First-principles data

* bixbyite In2O3 [Ia-3], Sc at the In position, on the 24d site with 6 O neighbours at a mean 2.19 Å: DFT (r2SCAN) nearest-neighbour Sc–O distance, charge state 0 2.09 angstrom, off-center displacement of Sc (charge state 0) 0.00 angstrom